First-principles data

rocksaline MgMoN<sub>2</sub>, Cr atom occupying a Mg lattice site, 1 of 8 replaced | TASK | calculated gap between filled and empty levels: 0.000 eV
AuBi2As, (11-20) film, about 10 Å thick (on the ordered crystal's own axes), with Ag for the outermost Au | r2SCAN | density of states within about 0.2 eV of the Fermi level: 0.351 states/eV per atom
Nb<sub>8</sub>Ni<sub>3</sub>Pt (C2/m, #12) | PBEsol | volume: 15.5 Å³/atom
Zr<sub>3</sub>CoSi<sub>2</sub>(100) surface (Pnma, #62), 10.5 Å thick film | r²SCAN+rVV10 | density of states within about 0.2 eV of the Fermi level: 0.623 states/eV per atom
TaW (Fd-3m), (311) surface, 3.9 Å film | HISS | work function: 3.80 eV
TiAgAl<sub>2</sub> (P4mm, #99) | PBEsol | elastic constant C13: 103.2 GPa | elastic constant C33: 108.8 GPa | elastic constant C44: 81.31 GPa | Poisson's ratio (Hill average): 0.359 | longitudinal speed of sound in a polycrystal: 5.312 km/s | transverse speed of sound in a polycrystal: 2.493 km/s
Al5PNAsSb2 (Cm) | PBEsol | volume: 21.2 Å³/atom
ZrAu<sub>2</sub> (I4/mmm, #139) | r²SCAN+SOC | density of states within about 0.2 eV of the Fermi level: 0.529 states/eV per atom | mean Fermi velocity: 2.521 10⁵ m/s
V10Ge7 (P-31m) | PBEsol | elastic constant C33: 341.9 GPa | elastic constant C44: 89.73 GPa | Poisson's ratio (Hill average): 0.263
FeHgO (C2/m) | HSE06 | net moment: 1.26 μB/atom
Y<sub>4</sub>BiAs<sub>2</sub>Se (P2/m, #10), neutral vacant As site (site 2 of 2), relative to the pure elements, supercell of 32 atoms | PBEsol | defect formation energy: 3.85 eV
MgPd<sub>7</sub>As<sub>2</sub>Te<sub>2</sub> (I4/mmm, #139), Ge atom occupying an As lattice site, 1 of 4 replaced | TM (remark: doubtful: it includes the strain energy of another functional's geometry) | substitution energy: 0.30 eV
Ca<sub>2</sub>Au<sub>3</sub>Zn<sub>6</sub> (P-62m, #189) | PET-OMat-S (machine-learned potential) | volume: 20.1 Å³/atom
Sc<sub>3</sub>Pt<sub>2</sub>In (P4/mmm, #123) | PBEsol | density of states within about 0.2 eV of the Fermi level: 0.702 states/eV per atom
TiAgZnIn(110) surface (P4mm, #99), 8.4 Å thick film | HSE06 | calculated band gap: 0.00 eV
TaIrSi(110) surface (Pnma, #62), 4.9 Å thick film | HSE06 (remark: doubtful: it includes the strain energy of another functional's geometry) | surface energy: 2.64 J/m2